{"compound": "Ag15 As1 Hg1 O16 S3 Te4", "space_group": "R3, #146", "method": "r2SCAN meta-GGA", "formation energy [eV per atom]": -0.72}
{"compound": "Co7 O20 Te3", "space_group": "P2/m, #10", "method": "r2SCAN+U", "formation energy [eV per atom]": -1.15}
{"compound": "Mo1 Si1 Tc2", "space_group": "Fm-3m, #225", "method": "revTPSS", "formation energy [eV per atom]": -0.33}
{"compound": "Cl2 Mg1 O2 Sr2", "space_group": "I4/mmm, #139", "method": "r2SCAN+rVV10", "formation energy [eV per atom]": -3.00}
{"compound": "Dy2 O3", "space_group": "Pnma, #62", "method": "r2SCAN meta-GGA", "formation energy [eV per atom]": -3.83, "measured": "Dy2 O3 (Ia-3): formation enthalpy -1863.1 kJ/mol (298 K)"}
{"compound": "Ge2 Hf1 O7 Sr1", "space_group": "C2, #5", "method": "r2SCAN+rVV10", "formation energy [eV per atom]": -2.73}
{"compound": "Ag2 Ba1 Ge1 S4", "space_group": "I-42m, #121", "method": "r2SCAN meta-GGA", "formation energy [eV per atom]": -0.93}
{"compound": "Ca3 Cd1 O8", "space_group": "P2, #3", "method": "r2SCAN meta-GGA", "formation energy [eV per atom]": -1.76}
{"compound": "Ba6 O18 Ru4 Ti1 Tl1", "space_group": "P-3m1, #164", "method": "r2SCAN+rVV10", "formation energy [eV per atom]": -2.29}
{"compound": "Ru3PdAl4", "space_group": "Pmmm", "method": "r2SCAN meta-GGA", "formation energy [eV per atom]": -0.83}
{"compound": "Al2 Ge1 O5", "space_group": "C2/c, #15", "method": "r2SCAN meta-GGA", "formation energy [eV per atom]": -2.74}
{"compound": "Hf3 In2 N2", "space_group": "R-3m, #166", "method": "r2SCAN meta-GGA", "formation energy [eV per atom]": -1.11}
{"compound": "Ca3N2", "space_group": "P-1", "method": "DFT (PBEsol)", "formation energy [eV per atom]": -0.81, "measured": "Ca3N2 (Ia-3): formation enthalpy -431 kJ/mol (single crystal, 298 K)"}
{"compound": "Ga5 In3 O12", "space_group": "Ia-3d, #230", "method": "r2SCAN meta-GGA", "formation energy [eV per atom]": -1.96}
{"compound": "Sc5 Se5 Si1", "space_group": "C2/m, #12", "method": "r2SCAN+rVV10", "formation energy [eV per atom]": -1.77}
{"compound": "Ba1 O4 Sr1", "space_group": "C2/m, #12", "method": "r2SCAN meta-GGA", "formation energy [eV per atom]": -2.06}